crystal & space group & system & method & remark & result \\
\hline
GaIn$_3$SSe$_3$ & Cm, monoclinic & - & PBE+D3(BJ) & - & volume 27 Å³/atom \\
AlBN$_2$ & P3m1, trigonal & Al-site Ge (Ge$_\text{Al}$), site fraction 1/9 & vdW-DF-C09 & doubtful: it includes the strain energy of another functional's geometry & substitution energy 5.2 eV \\
S$_2$Se$_2$SnZr & Pm, monoclinic & neutral vacant S site (Va$_\text{S}$) (next to 1 Sn and 2 Zr), relative to the pure elements, supercell of 24 atoms & DFT (LDA) & - & formation energy 1.8 eV \\
CdTe$_2$Zn (11$\bar{2}$0) surface & R3m, rhombohedral & 4.4 Å thick film & DFT-PBE & doubtful: it includes the strain energy of another functional's geometry & surface energy 0.2 J/m2 \\
TiMo6 & C2/m & (100) surface, 8.9 Å film & DFT-PBEsol & - & density of states within about 0.2 eV of the Fermi level 0.736 states/eV per atom \\
AlGa$_4$P$_5$ (100) surface & Imm2, orthorhombic & 3.9 Å thick film & DFT-r2SCAN & - & calculated band gap 2.3 eV \\
GeSb$_2$Se$_2$Te$_2$ & R3m, rhombohedral & free-standing 2D crystal, 1-layer slab & r2SCAN+rVV10 & doubtful: it includes the strain energy of another functional's geometry & formation energy -0.1 eV/atom \\
GeO$_8$SiSn$_2$ & Pm, monoclinic & - & DFT-PBE & - & formation energy -1.7 eV/atom \\
AlHf$_2$Zr$_3$ & R32, rhombohedral & Hf-site Ta (Ta$_\text{Hf}$), site fraction 1/8 & DFT-PBEsol & - & density of states within about 0.4 eV of the Fermi level 0.904 states/eV per atom \\
Al$_3$Co & P4/mmm, tetragonal & neutral vacant Co site (Va$_\text{Co}$), 32 atoms per supercell & WC & - & density of states within about 0.4 eV of the Fermi level 0.494 states/eV per atom \\
BaSrZrTiO6 & I-4 & - & rigid-ion Morse (force field) & doubtful & bulk modulus 171 GPa \\
AlAuGa & F$\bar{4}$3m, cubic & - & PET-OMat-S (machine-learned potential) & - & lowest optical phonon at the zone centre (negative if imaginary) 144.9 cm⁻¹ \\
Bi$_4$SnTe$_7$ & P$\bar{3}$m1, trigonal & neutral Te-on-Bi antisite (Te$_\text{Bi}$) (site 2 of 2), relative to the pure elements, supercell of 36 atoms & DFT (LDA) & - & formation energy 1.1 eV \\
GaLiS$_2$ & Pmn2$_1$, orthorhombic & - & MACE-MPA-0+D3(BJ) (machine-learned potential) & without LO-TO splitting & highest zone-center phonon 462 cm-1 \\
O$_8$SiSn$_3$ & C2, monoclinic & - & DFT-PBE & - & calculated band gap 1.5 eV \\
AlIn$_5$N$_2$Sb$_4$ & Pm, monoclinic & - & DFT-r2SCAN & - & formation energy 0.0 eV/atom \\